{"formula": "GeSSe", "sg": "Cc", "xc": "DFT-PBEsol", "total energy with respect to the I212121-ordered phase [meV per atom]": -0.106}
{"formula": "SnSSe", "sg": "C2", "case": "C2 ordering", "xc": "MACE-MPA-0 (machine-learned potential)", "total energy with respect to the I212121-ordered phase [meV per atom]": -3.360}